Calculated properties

[RPBE] Ru (P6₃/mmc), ordered Nb-for-Ru substitution (1 per 16 Ru sites), Ru₁₅Nb (P-6m2), uncharged cell, stretched in the [0001] direction with all other strains free to relax: true stress in tension at 12.5% strain = 34.4 GPa, true stress in tension at 15% strain = 33.1 GPa
[PBEsol] ZrN (Fm-3m), [100] tensile test at a constant confining pressure of 8 GPa, other stresses relaxed, stress and strain measured from the hydrostatically compressed state (remark: past the first instability in r2SCAN): true stress in tension at 10% strain = 36.2 GPa, true stress in tension at 12.5% strain = 37.7 GPa, true stress in tension at 15% strain = 37.4 GPa, true stress in tension at 17.5% strain = 36.6 GPa
[RPBE] Sn (I4₁/amd), β-Sn structure, uniaxial tension along [110], other stress components relaxed: true stress in tension at 1% strain = 0.54 GPa, true stress in tension at 2.5% strain = 1.29 GPa, true stress in tension at 5% strain = 2.26 GPa, true stress in tension at 7.5% strain = 2.92 GPa, true stress in tension at 8.8% strain = 3.10 GPa, true stress in tension at 10% strain = 3.18 GPa
[PBEsol] V (Im-3m), in tension along [100], other stresses relaxed: true stress in tension at 1% strain = 1.89 GPa, true stress in tension at 2.5% strain = 4.61 GPa, true stress in tension at 5% strain = 8.73 GPa
[RPBE] BeTe (F-43m), under uniaxial tension along [111], all other stress components relaxed: true stress in tension at 13.8% strain = 8.42 GPa, true stress in tension at 15% strain = 8.11 GPa